Simulation summary

According to PBEsol at r²SCAN's lattice, B on Ga's site next to Ca on Ga's site in wurtzite GaN (P63mc) (charge 0, Cs symmetry, local vibrational mode: the highest of 9, mainly a stretch of N-B) has a mode frequency (harmonic) of 1091 cm⁻¹.
According to HSE06, the P_{Si}–Hf_{Si} pair in beta-Si3N4 (P63/m, no. 176) (charge 0, spin 1/2, about C1 symmetry, nucleus: Si with 4 N at 1.72 to 1.78 Å, 2.88 Å from the atom with the most spin) (remark: this charge is never the stable one; the isotropic part lacks core polarization) has a ²⁹Si Fermi contact term of -9.12 MHz and a ²⁹Si anisotropic HFCC A_aniso (A∥ = A_iso + 2A_aniso) of -10.3 MHz.
At the LAK on r²SCAN geometries level, an In atom (bonded to 4 O; 3.98 Å from the defect) at an O vacancy holding one H (charge +1; as H on metal; the missing O was bonded to 4 Zn; nearest metals Zn at 1.8 Å, Zn at 2.1 Å, Zn at 2.7 Å, Zn at 2.8 Å and Ga at 3.5 Å) in amorphous oxide with a metal composition of In:Ga:Zn = 1:3:6 (remark: such values missed their lab check, which had only other elements; a learned potential made the glass) shows a ¹¹⁵In NQCC (C_Q) of -270 MHz.
At the RPBE level, F at a vacancy of Cu near Cu on Al's site in AlCu (C2/m, no. 12) (replacing one 4i Al atom whose nearest neighbor is Cu at 2.43 Å, cell with β = 125°) (remark: not checked against measurements) shows a formation energy relative to that of off-center F on Al's site, at the 4i Al site whose nearest neighbor is Cu at 2.43 Å of -0.32 eV.
According to a mean-field microkinetic model on RPBE//rev-vdW-DF2 (worse than guessing on published processes), thermal ALD of Mo5Si3 on Si-terminated Mo5Si3(110) from MoOCl4, then SiHCl3, then H2 (doses: 10 Pa for 2 s then 100 Pa for 10 s then 100 Pa for 10 s, with 5 s purges) (remark: this model missed its lab check; some by-products' volatility is assumed; saturation is unsure, as dense layers rebuild the surface; etching; that may be false, as this functional puts deposition too far uphill; the amount may depend on the film's assumed reach; etching may be this functional's error) has a net growth per cycle (GPC) of Mo at 400 °C of -9.4 atoms/nm² and a net growth per cycle (GPC) of Si at 400 °C of -5.6 atoms/nm².
At the harmonic transition-state theory on RPBE//rev-vdW-DF2 level, the reaction Mo(CH2CHCH2)Cp(CO)2* → Mo(CH2CHCH2)Cp(CO)* + CO* on Mo(110) precovered with 11.4 O per nm² (1.75 nm² cell) (remark: the layer rearranges into a higher form than its reference, and a lower one may exist; the layer has a lower arrangement that the search missed; only an estimate, as no saddle converged; may be too fast, as any rise to the separated fragments isn't counted; the reactant is unbound in this method, so this means little) shows a log10 of the forward rate constant in s⁻¹ at 200 °C of -4.4, a log10 of the forward rate constant in s⁻¹ at 300 °C of -1.6 and a log10 of the forward rate constant in s⁻¹ at 400 °C of 0.4.
At the r²SCAN+rVV10 level, the etch step *PH2 + *PH → *P + PH3(g) (PH3 forming from PH2 and a neighbouring PH; once the site has reacted with 3 HCl) on bare InP(110) (1.47 nm² cell) (remark: not checked against measurements; a higher saddle may lie on the way; the initial surface may have a lower form; the reference surface relaxed to a lower form; the saddle covers only a later part of the step) shows an activation energy from the initial state of 0.51 eV.
At the G0W0@ωB97X-D3(BJ)//ωB97X-D3(BJ) level, gaseous SeH(SMe) (name: hydrido(methanethiolato)selenium) shows a negative of the energy of occupied level 1 relative to vacuum, counted from the highest, degenerate levels grouped of 9.2 eV, a negative of the energy of occupied level 2 relative to vacuum, counted from the highest, degenerate levels grouped of 9.4 eV, a negative of the energy of occupied level 3 relative to vacuum, counted from the highest, degenerate levels grouped of 11.5 eV, a negative of the energy of occupied level 4 relative to vacuum, counted from the highest, degenerate levels grouped of 13.0 eV, a negative of the energy of occupied level 5 relative to vacuum, counted from the highest, degenerate levels grouped of 14.0 eV and a negative of the energy of occupied level 6 relative to vacuum, counted from the highest, degenerate levels grouped of 15.3 eV.